First-principles data

O vacancy with added 2 H near the interface of SiO2 on Si(001) (model 3), a-SiO2 side of interface 1, d = 1.8 Å by HSE06 (remark: one site in one model; shallow levels aren't counted; its depth differs with its charge) => stable charge state throughout the Si band gap 0.00 e
O vacancy with added H near the HfSiO4/Si(001) interface, interface 1 (upper Si(001) against HfSiO4) + 0.4 Å into a-HfSiO4 by HSE06 (remark: one site in one model; shallow levels aren't counted) => stable charge state throughout the Si band gap 1 e